| compound | space group | system | method | mean distance to the nearest neighbour [Å] | distance between the film's outermost nuclei [Å] | shortest distance between two atoms [Å] |
|---|---|---|---|---|---|---|
| orthorhombic SnMgO2(100) slab | Ama2 | 14.5 Å thin film | HSE06 hybrid DFT | 2.001 | 12.32 | 1.929 |